| Compound | Symmetry | System | Method | Result |
|---|---|---|---|---|
| SrTaIr₂Al | I-4m2, no. 119 | on the lattice of SrHfIr2Al | r2SCAN meta-GGA | mean distance to the nearest neighbour 2.734 Å; mean distance from the Ta site to its 4 nearest neighbours 2.587 Å |
| NiGaO$_{3}$ | #194 | under biaxial strain of +1% in the (11$\bar{2}$0) plane, other dimensions fixed | GGA-PBEsol | mean distance to the nearest neighbour 1.934 Å; shortest distance from O to its first shell of neighbours 1.818 Å; longest distance from O to its first shell of neighbours 2.046 Å |
| Be$_{2}$Zn$_{3}$S$_{4}$Se | #119 | shear strain of +1.2% between the [100] and [001] directions | r2SCAN meta-GGA | mean distance to the nearest neighbour 2.243 Å; shortest distance from Be to its first shell of neighbours 2.155 Å; longest distance from Be to its first shell of neighbours 2.253 Å |
| ordered Zr$_{0.5}$Ti$_{0.5}$ZnSi$_{2}$ | #99 | keeping the ZrTiCu$_{2}$Si$_{4}$ lattice | r2SCAN meta-GGA | mean distance to the nearest neighbour 2.568 Å; mean distance from the Zn site to its 12 nearest neighbours 2.701 Å |
| InAl$_{2}$P$_{2}$As | #156 | under biaxial strain of +4.5% in the (10$\bar{1}$0) plane, other dimensions fixed | r2SCAN meta-GGA | mean distance to the nearest neighbour 2.494 Å; shortest distance from As to its first shell of neighbours 2.533 Å; longest distance from As to its first shell of neighbours 2.621 Å |
| PdO$_{2}$ | #186 | under biaxial strain of +1.5% in the (0001) plane, other dimensions fixed | r2SCAN+D3(BJ) | mean distance to the nearest neighbour 2.024 Å; shortest distance from Pd to its first shell of neighbours 2.024 Å; longest distance from Pd to its first shell of neighbours 2.024 Å |
| Pt$_{3}$In$_{4}$ | #166 | keeping the Rh$_{3}$In$_{4}$ lattice | r2SCAN meta-GGA | mean distance to the nearest neighbour 2.694 Å; mean distance from the Pt site to its first shell of neighbours 2.904 Å |
| ordered In$_{0.8}$Al$_{0.2}$As$_{0.8}$Sb$_{0.2}$ | #160 | shear strain of +2.25% between the [1$\bar{1}$00] and [11$\bar{2}$0] directions | r2SCAN meta-GGA | mean distance to the nearest neighbour 2.606 Å; shortest distance from In to its first shell of neighbours 2.641 Å; longest distance from In to its first shell of neighbours 2.834 Å |
| Sn$_{4}$MgSe$_{2}$Te$_{3}$ | #160 | keeping the Pb$_{4}$MgSe$_{2}$Te$_{3}$ lattice | GGA-PBEsol | mean distance to the nearest neighbour 3.006 Å; mean distance from the Sn site to its 6 nearest neighbours 3.137 Å |
| ordered In$_{0.4}$Al$_{0.6}$P$_{0.6}$As$_{0.4}$ | #160 | keeping the In$_{2}$Ga$_{3}$P$_{3}$As$_{2}$ lattice | r2SCAN meta-GGA | mean distance to the nearest neighbour 2.431 Å; mean distance from the Al site to its 4 nearest neighbours 2.433 Å |
| LaCu$_{4}$In$_{2}$ | #139 | keeping the LaPd$_{4}$In$_{2}$ lattice | r2SCAN meta-GGA | mean distance to the nearest neighbour 2.666 Å; mean distance from the Cu site to its 9 nearest neighbours 2.887 Å |
| ordered Pb$_{2}$Si$_{0.5}$Ge$_{2.5}$ | #8 | keeping the Sn$_{4}$SiGe$_{5}$ lattice | r2SCAN meta-GGA | mean distance to the nearest neighbour 2.509 Å; mean distance from the Pb site to its 4 nearest neighbours 2.748 Å |